DFT results

DFT (r2SCAN) gives Fe14AlSi in P4/mmm a site moments (Al) of -0.14 μB and a site moments (Si) of -0.12 μB.

r2SCAN+rVV10 predicts that Tl4Ce3ScS8 in R-3m has a site moments (Ce) of 0.98 μB.

DFT (r2SCAN) gives MgPuO4 in P21/c a site moments (Pu) of 1.91 μB.

DFT (r2SCAN) predicts that La4Co2Ag5 in P2/m has a site moments (Co) of 1.29 μB.

DFT (r2SCAN) predicts that Na3Mn2PuS6 in C2/m has a site moments (Mn) of 4.07 μB and a site moments (Pu) of 4.19 μB.

DFT (r2SCAN) predicts that Ta3Fe2Ru in P4/mmm has a site moments (Fe) of 1.79 μB.

DFT (r2SCAN) gives Ba5InGa2 in I4/mcm a site moments (In) of -0.27 μB and a site moments (Ga) of 0.03 μB.

r2SCAN+rVV10 gives K3NpCl7 in Cm a site moments (Np) of 2.88 μB.

r2SCAN+rVV10 gives MgCr2S4 in P-3m1 a site moments (Cr) of 2.77 μB.

DFT (r2SCAN) predicts that Ra3EuTa2O9 in P-3m1 has a site moments (Eu) of 6.52 μB and a site moments (Ta) of 0.04 μB.

DFT (r2SCAN) predicts that TaCo4Cu in F-43m has a site moments (Ta) of -0.44 μB, a site moments (Co) of 1.67 μB and a site moments (Cu) of -0.05 μB.

DFT (r2SCAN) predicts that MnPd14Sn in P4/mmm has a site moments (Mn) of 4.24 μB.

DFT (r2SCAN) gives BiScOsO6 in P-31c a site moments (Os) of 0.94 μB and a site moments (O) of 0.07 μB.

DFT (r2SCAN) predicts that YNp2O6 in P-3m1 has a site moments (Np) of 2.19 μB.

r2SCAN+rVV10 gives Rb2EuCl5 in Pnma a site moments (Eu) of 6.17 μB.

In the lab, SrFeO3 (Pm-3m) shows an ordered moment of 2.7 μB (cubic perovskite, for Fe, spiral order, near-stoichiometric oxygen) and an ordered moment of 0.3 μB (for O, approximate value, neutron diffraction). r2SCAN+U predicts that perovskite SrFeO3 has a site moments (Fe) of 3.50 μB and a site moments (O) of 0.06 μB.